Computed values

Within HSE06 on r2SCAN+rVV10 geometries, a slab model of the tetragonal Hf0.5Zr0.5O2 (110) surface (P42/nmc, free-standing, 6 cation layers) (bare slab biaxially strained by -3%, Hf and Zr on alternating cation planes, indices based on a 3.6 × 3.6 × 5.2 Å unit cell) (remark: not checked against measurements; it may have no barrier to the lower form; only metastable; the k-mesh can miss a band edge) is found to have an ionisation energy (mean of both faces) of 8.59 eV, an electron affinity (mean of both faces) of 3.34 eV and a theoretical band gap (counting any surface states) of 5.25 eV.